r2SCAN+rVV10 predicts that the reaction GeH4(g) → GeH3* + H* (dissociative adsorption; GeH3 goes to the Ge atom and H to the Sn atom) at the two atoms of one dimer (bare Ge and bare Sn) on otherwise H-passivated Ge(001)-2×1 surface (cell cross-section 2.56 nm² parallel to the surface) (remark: not checked against measurements; other bonds change too; the product isn't quite the equation's) has a reaction energy relative to the separated reactants of -0.07 eV.